1. 6-layer MoS2 multilayer stacked AbA BcB CaC AbA BcB AbA from the bottom up, sites lettered from the bottom, anions in capitals: HSE06 on r²SCAN+rVV10 geometries (remark: not checked against measurements) fraction of the VBM state localized on layer 6 from the bottom 9 %, E_C(K) − E_vac,top -4.369 eV, fraction of the CBM state localized on layer 1 from the bottom 100 %, fraction of the CBM state localized on layer 2 from the bottom 0.00 %, fraction of the CBM state localized on layer 3 from the bottom 0.00 %, fraction of the CBM state localized on layer 4 from the bottom 0.00 %
2. As_Ga in free-standing monolayer GaSe: dielectric-dependent range-separated hybrid r²SCAN (remark: an unsure charge correction; such values missed their lab check) charge-state transition level (−1/−2) referenced to the VBM 3.23 eV, charge-state transition level (−1/−2) under the CBM 0.51 eV, ε(-1/-2) vs. vacuum -3.56 eV
3. reaction Co(tmeda)Cl2* + Si* → Co(tmeda)Cl* + SiCl* on Si-terminated CoSi2(111), tmeda: tetramethylethylenediamine: optB88-vdW//rev-vdW-DF2 (remark: the same calculation in rev-vdW-DF2 missed its lab check; the barrier may be too low, as DFT didn't follow the whole path; a lower minimum lies just before the saddle; the top lies below the separated reactants or products) activation energy relative to the separately adsorbed reactants -0.08 eV
4. amorphous In-Ga-Zn oxide (In:Ga:Zn = 2:1:1), Ga atom (bonded to 5 O; 2.42 Å from the defect) at an O vacancy (charge +2; the missing O was bonded to 2 In, 1 Ga and 1 Zn; nearest metals In at 2.1 Å, Ga at 2.4 Å, In at 2.7 Å, Zn at 2.7 Å and In at 3.5 Å): HSE06 on r²SCAN geometries (remark: such values missed their lab check; a learned potential made the glass) C_Q (e²qQ/h) of ⁷¹Ga -21.2 MHz
5. α-alumina, substitutional Se impurity at the O site, charge +4, Se relaxed off the site, like an interstitial beside a vacancy, no free-carrier scattering, 1e20 defects/cm³, averaged over directions: r²SCAN + T-matrix and Boltzmann transport (remark: this method missed its lab check on dopants that give free carriers; the defect's scattering is probably a little low) reduction in lattice thermal conductivity at 300 K 42 %, thermal resistivity increment ΔW (300 K) 18 m K/kW
6. Si-Si scission by HF2⁻(aq) (Si model cluster: SiF3-SiH2F), 3 further explicit waters, etchant at 1 mol/L, associative path: LC-ωPBE-D3(BJ)/SMD//B3LYP-D4 (remark: this method missed its lab check) ΔG(INT3, adduct) vs. separated reactants at 25 °C -17.6 kJ mol⁻¹, Gibbs energy of the fourth transition state relative to the separated reactants (Si-Si breaks and H transfer, 25 °C) 50.2 kJ/mol, G_rel of the product complex (25 °C, reference: infinitely separated reactants) -161.9 kJ mol⁻¹
7. 2H-MoSe2 (space group P63/mmc), Bi on Mo's site: HSE06 hybrid DFT (remark: not converged with the cell's size; spin-orbit coupling matters here, and is left out; a charge may not be stable; this method missed its lab check) charge-state transition level (−1/−2) referenced to the VBM 1.18 eV, charge-state transition level (−1/−2) under the CBM 0.23 eV
8. splitting of the Si–Si bond of the Si model cluster SiH3-SiH3 on reaction with the HF2⁻ anion under aqueous conditions, 6 further explicit waters, etchant at 1 mol/L, direct path with no adduct: r²SCAN-D4/SMD//B3LYP-D4 (remark: this method missed its lab check) reactant-complex free energy at 25 °C, referenced to the free reactants 36.1 kJ mol⁻¹, G(TS) − G(separated reactants) at 25 °C for forming Si-F, breaking Si-Si and transferring 2 H 100.2 kJ mol⁻¹, G_rel of the product complex (25 °C, reference: infinitely separated reactants) -54.4 kJ mol⁻¹